Calculated properties

r2SCAN gives Co$_{\mathrm{Si}}$ in 3C-SiC (q = +1) an on-site force constant of Co (in any direction) of 21.6 eV/Å². r2SCAN predicts that Co$_{\mathrm{Si}}$ in c-Si (electrically neutral, paramagnetic with 1 unpaired e⁻) (remark: rough, as its electronic state depends on the k-points) has an on-site force constant of Co (softest direction) of 12.0 eV/Å², an on-site force constant of Co (intermediate direction) of 12.0 eV/Å² and an on-site force constant of Co (stiffest direction) of 15.0 eV/Å². PBEsol predicts that interstitial Co in C (Fd-3m) (charge -1) (remark: from a small supercell, whose images affect the defect strongly) has an on-site force constant of Co (softest direction) of 24.3 eV/Å², an on-site force constant of Co (intermediate direction) of 53.8 eV/Å² and an on-site force constant of Co (stiffest direction) of 53.8 eV/Å². r2SCAN predicts that Co$_{\mathrm{Al}}$ in zinc-blende AlP (q = -1, 3 unpaired spins) has an on-site force constant of Co (in any direction) of 9.7 eV/Å². HSE06 predicts that Co$_{\mathrm{In}}$ in ZnInGaO$_4$ (#160) (ordered host, defect in charge state 0) (remark: its small supercell probably lowers the symmetry) has an on-site force constant of Co (softest direction) of 21.9 eV/Å², an on-site force constant of Co (intermediate direction) of 22.9 eV/Å² and an on-site force constant of Co (stiffest direction) of 23.0 eV/Å².